First-principles data

DFT (PBEsol) predicts that IrBaSb (No. 198) has a logarithmic mean energy of the phonons that couple of 8.7 meV and a product of λ and the phonons' mean square energy of 30 meV². DFT (PBEsol) predicts that ZrSiTe (P4/nmm) has a logarithmic mean energy of the phonons that couple of 18.9 meV and a product of λ and the phonons' mean square energy of 63 meV². DFT (PBEsol) gives CaPd2As2 (I4/mmm) a logarithmic mean energy of the phonons that couple of 8.4 meV, a London penetration depth without defects of 50 nm, a coherence length without defects of 572 nm, a spread of the superconducting gap over the Fermi surface of 72 % and a product of λ and the phonons' mean square energy of 88 meV². DFT (PBEsol) predicts that HfZrTc4 (F-43m) has a logarithmic mean energy of the phonons that couple of 13.9 meV, a London penetration depth without defects of 57 nm, a coherence length without defects of 11 nm, a spread of the superconducting gap over the Fermi surface of 30 % and a product of λ and the phonons' mean square energy of 386 meV². DFT (PBEsol) gives D019 GaTi3 (No. 194) a logarithmic mean energy of the phonons that couple of 21.9 meV and a product of λ and the phonons' mean square energy of 147 meV². DFT (PBEsol) gives C11b niobium disilicide a logarithmic mean energy of the phonons that couple of 27.5 meV and a product of λ and the phonons' mean square energy of 305 meV². DFT (PBEsol) predicts that alpha-titanium carbosilicide has a logarithmic mean energy of the phonons that couple of 33.6 meV and a product of λ and the phonons' mean square energy of 550 meV². DFT (PBEsol) predicts that AlCoSi (No. 216) has a logarithmic mean energy of the phonons that couple of 19.8 meV, a London penetration depth without defects of 37 nm, a coherence length without defects of 139 nm, a spread of the superconducting gap over the Fermi surface of 38 % and a product of λ and the phonons' mean square energy of 385 meV².